compound, space group, case, method, remark, result
LaAg2Pb2, I4/mmm, -, r2SCAN, -, ΔEf -0.31 eV/atom
D03 Fe3Ga, Fm-3m, -, LDA (VWN), -, total magnetic moment per atom 1.42 μB per atom
TaNbCSe2, -, "sheet, two layers, parallel, Se over Nb", v2-sregTM, doubtful, workfunction 5.13 eV
ordered Hf0.5Zr0.5O2, P21, superlattice with 2/2 periodicity, HSE06, -, theoretical density 8.234 g/cc; average nearest-neighbor distance ⟨dNN⟩ 2.070 Å; length of lattice vector a 5.182 Å; unit-cell edge length b 3.761 Å; cell parameter along the c axis 6.906 Å; conventional unit cell angle β 90.01 °